First-principles data

orthorhombic Ca3Al2P4 (space group Pnnm, No. 58) was studied in r2SCAN shifted to the HSE06 gap, where its long-wavelength refractive index equals 2.75, its ε∞ equals 7.56, its real refractive index (589 nm) equals 3.08, its long-wavelength birefringence equals 0.061, its birefringence at a wavelength of 589 nm equals 0.144 and its photon energy at which the direct absorption coefficient reaches 1 μm⁻¹ equals 2.15 eV. Within r2SCAN+rVV10, ScCl (space group R-3m) is found to have a position of the reflectivity dip of 450 nm and a R at the reflectance dip of 25 %. orthorhombic La3Mg4In4 (space group Immm, No. 71) was studied in DFT (r2SCAN), where its stiffness matrix element C11 equals 103 GPa, its stiffness matrix element C12 equals 39.3 GPa, its stiffness matrix element C13 equals 21.7 GPa, its stiffness matrix element C22 equals 75.9 GPa, its stiffness matrix element C23 equals 23.1 GPa and its stiffness matrix element C33 equals 111 GPa. Within r2SCAN+rVV10, tetragonal Cs2Sr2SbP (space group P4mm, No. 99) is found to have a calculated electronic band gap of 1.71 eV. Within r2SCAN+U, orthorhombic CaMo2O4 (space group Cmcm, No. 63) is found to have a Pugh's ratio B/G of 2.36, a longitudinal wave speed cL of 6.75 km s⁻¹, a transverse speed of sound of 3.51 km s⁻¹, an average sound velocity of 3.93 km s⁻¹, a T_Debye of 511 K and a glass limit of κ_lat of 1.5 W/(m K). Sr2Pd4SnSi3 (space group P-4m2) was studied in DFT (r2SCAN), where its G-modulus equals 37.5 GPa, its E equals 99.9 GPa, its Poisson's ratio equals 0.33, its volumetric mass density equals 6.81 g/cm^3, its bulk modulus B equals 98.8 GPa and its universal anisotropic index equals 0.46. MgCu4Ge (space group F-43m) was studied in DFT (r2SCAN), where its real part of the relative permittivity at 633 nm equals -17 and its imaginary dielectric function ε2(633 nm) equals 21. Within r2SCAN+rVV10, hexagonal NaSnP (space group P63mc, No. 186) is found to have a hole effective mass in the ab plane of 3.8 m_e and a hole mass parallel to the c-axis of 0.17 m_e. Within DFT (r2SCAN), MgPd3Sn3 (space group R-3) is found to have an average Bader charge of Mg of 1.59 e, an average Bader charge of Pd of -0.93 e and an average Bader charge of Sn of 0.40 e. Within DFT (r2SCAN), tetragonal YCoIrSi2 (space group I-4m2, No. 119) is found to have an E_f of -0.97 eV/atom. Within DFT (r2SCAN), La4RuPt (space group C2/c) is found to have a Vzz(Ru) of -19.6 ×10²¹ V/m², a Ru quadrupolar asymmetry parameter ηQ of 0.55, a Ru quadrupolar coupling magnitude of 218 MHz and a highest ν_NQR(Ru) of 62.2 MHz. Within DFT (r2SCAN), monoclinic Sr2Co2O5 (space group Cm, No. 8) is found to have a Curie temperature TC of 452 K, a magnetic ordering temperature in the mean-field approximation of 747 K, a Curie-Weiss temperature θCW of -816 K and an energy span of the magnon dispersion of 113 meV.